Relaxed structures from a DFT study of these cases:
- the reaction Al* + F* + H2O(g) → Al(OH)* + HF(g) at a top Al atom (originally bonded to 3 F and 3 O) on fluorinated α-Al2O3(0001), with 10.2 F per nm²
- the reaction Al(OH)* + 2 F* → Al vacancy + AlF2(OH)(g) at a top Al atom (originally bonded to 3 F and 3 O) on fluorinated α-Al2O3(0001), with 10.2 F per nm²
- the reaction Al* + 3 F* → Al vacancy + AlF3(g) at a top Al atom (originally bonded to 3 F and 3 O) on fluorinated α-Al2O3(0001), with 10.2 F per nm²
- the reaction Al* + 3 F* + H2O(g) → Al vacancy + AlF2(OH)(g) + HF(g) at a top Al atom (originally bonded to 3 F and 3 O) on fluorinated α-Al2O3(0001), with 10.2 F per nm²
- a top Al atom (originally bonded to 3 F and 3 O) carrying 1 OH (the surface has 1 F fewer) on fluorinated α-Al2O3(0001), with 10.2 F per nm²

They can include metastable forms and reference structures, such as a clean host or a free molecule. Learned potentials proposed many of the starting structures, and made any amorphous part.

A slab (Al56F27HO71), relaxed in r2SCAN+rVV10 with the first 42 atoms held:
155
Lattice="12.5758 0 0 -6.2879 10.891 0 0 0 30" pbc="T T F"
F 8.126 1.446 6.001
F 3.639 3.002 6.001
F -0.848 4.56 6
F 7.23 6.113 6.001
F 2.74 7.672 6
F -1.755 9.225 6
F 6.331 10.783 6
Al 0.031 0.167 7.603
Al 8.114 1.724 7.604
Al 3.624 3.28 7.603
Al -0.867 4.836 7.604
Al 7.217 6.391 7.604
Al 2.726 7.947 7.604
Al -1.766 9.503 7.603
F 8.436 0.029 8.319
F 3.944 1.584 8.319
F -0.547 3.14 8.318
F 7.538 4.697 8.318
F 3.046 6.253 8.318
F -1.445 7.808 8.318
F 6.639 9.364 8.318
O 11.106 0.622 8.385
O 1.325 1.072 8.357
O 6.614 2.178 8.385
O 9.409 2.628 8.357
O 2.123 3.734 8.385
O 4.918 4.184 8.357
O -2.368 5.29 8.385
O 0.427 5.74 8.357
O 5.716 6.846 8.385
O -4.065 7.295 8.357
O 1.225 8.402 8.385
O 4.02 8.852 8.357
O -3.267 9.957 8.384
O -0.472 10.407 8.357
Al 5.508 1.033 9.221
Al 1.017 2.589 9.221
Al 9.102 4.145 9.221
Al 4.61 5.701 9.221
Al 0.118 7.257 9.221
Al -4.372 8.813 9.221
Al 3.712 10.369 9.221
Al 2.668 0.476 9.543
Al 10.75 2.03 9.536
Al 6.246 3.581 9.547
Al 1.768 5.134 9.547
Al -2.728 6.693 9.54
Al 5.358 8.246 9.541
Al 0.869 9.807 9.537
O 4.297 0.105 10.47
O 6.816 0.517 10.484
O 9.612 0.904 10.467
O -0.206 1.672 10.458
O 2.323 2.083 10.49
O 5.118 2.451 10.477
O 7.875 3.233 10.458
O 10.409 3.65 10.486
O 0.629 4.013 10.474
O 3.385 4.781 10.465
O 5.918 5.194 10.48
O 8.712 5.573 10.479
O -1.109 6.336 10.468
O 1.422 6.755 10.487
O 4.222 7.124 10.468
O 6.992 7.884 10.471
O -3.065 8.301 10.489
O -0.265 8.685 10.472
O 2.497 9.44 10.466
O 5.02 9.861 10.482
O -4.753 10.236 10.464
Al 0.027 0.017 11.276
Al 8.082 1.575 11.279
Al 3.603 3.124 11.336
Al -0.88 4.682 11.299
Al 7.184 6.226 11.305
Al 2.716 7.777 11.302
Al -1.78 9.349 11.284
Al 5.37 1.044 11.849
Al 0.902 2.603 11.834
Al 8.949 4.175 11.812
Al 4.459 5.69 11.827
Al 0.005 7.249 11.811
Al -4.49 8.797 11.818
Al 3.588 10.352 11.796
O 8.381 0.138 12.639
O 11.181 0.497 12.608
O 1.073 0.951 12.641
O 6.689 2.04 12.637
O 9.184 2.526 12.598
O 4.694 4.057 12.62
O 0.196 5.608 12.625
O 5.769 6.733 12.618
O -1.497 7.926 12.646
O 1.286 8.302 12.632
O 3.801 8.707 12.644
O 6.571 9.463 12.621
O -3.194 9.845 12.614
O 3.854 1.668 12.661
O -0.632 3.228 12.66
O 2.187 3.609 12.654
O 7.455 4.805 12.689
O -2.331 5.155 12.693
O 2.955 6.362 12.667
O 8.313 7.135 12.667
O -0.676 10.283 12.7
Al 10.757 2.079 13.438
Al 0.963 9.889 13.535
Al 2.674 0.546 13.56
Al 6.244 3.651 13.634
Al -2.624 6.813 13.572
Al 5.438 8.329 13.558
Al 1.813 5.204 13.659
Al 8.043 1.585 13.874
Al -0.927 4.67 13.909
Al 7.074 6.233 13.899
Al 2.603 7.79 13.902
Al -1.875 9.335 13.876
Al 6.208 10.84 13.874
Al 3.501 3.093 13.967
F 6.991 0.393 14.697
F 5.075 2.725 14.717
O 7.636 3.078 14.741
F 0.588 4.283 14.738
O 6.79 7.772 14.726
O -3.005 8.227 14.72
O 5.061 9.72 14.698
F -2.251 10.806 14.725
O 9.63 1.175 14.756
O 2.444 1.929 14.779
O 10.543 3.479 14.798
O 3.188 4.655 14.779
O 5.982 5.13 14.764
O -1.328 6.195 14.772
O 1.478 6.7 14.752
F 4.157 7.244 14.809
F -0.328 8.835 14.814
O 2.296 9.338 14.785
O -4.837 10.509 14.856
O -0.42 1.424 14.954
F 8.628 5.615 15.018
Al 8.938 3.927 15.422
Al -4.532 8.791 15.448
Al 3.591 10.37 15.351
Al 4.472 5.547 15.525
Al -0.031 7.111 15.516
Al 1.212 1.274 15.789
Al 10.792 2.008 16.155
O 10.325 0.326 16.887
F 9.321 3.06 16.868
F 4.469 5.85 17.133
F -0.067 7.375 17.128
F -4.546 8.765 17.09
F -0.684 2.696 17.198
F 1.345 0.963 17.386
H 4.488 10.866 17.662
